Calculated properties

r2SCAN meta-GGA gives ZrTiN2 (P4/mmm, #123) (biaxial ε∥ = +0.75%, (100) plane) a DOS within ~0.2 eV of EF of 0.420 states/eV per atom, a Fermi velocity averaged over the Fermi surface of 7.277 10⁵ m/s, an energy relative to the unstrained structure of 2.118 meV/atom and a mean in-plane stress σ∥ (positive = tensile) of 4.073 GPa.
r2SCAN meta-GGA gives Rb3Bi (Fm-3m, #225) (external pressure of 2 GPa) an orientationally averaged effective hole mass (harmonic average) of 0.825 m0.
GLLB-SC gives Ga2AlAs3 (Imm2) (+3% biaxial strain in the (001) plane) an orientationally averaged effective hole mass (harmonic average) of 0.136 m0.
SevenNet-0 (machine-learned potential) gives K5NBr2 (P4/mmm, #123) a single-crystal elastic constant C44 of 1.62 GPa.